compound & space group & functional & ΔEf [eV per atom] \\
\hline
Ba2Te3 & P-1, No. 2 & r2SCAN+rVV10 & -1.63 \\
Co3Sn7 & Im-3m, No. 229 & r²SCAN & 0.12 \\
YW2Si2C & P4/mmm, No. 123 & r²SCAN & -0.38 \\
Sb3SeBr7 & P3m1, No. 156 & r2SCAN+rVV10 & -0.58 \\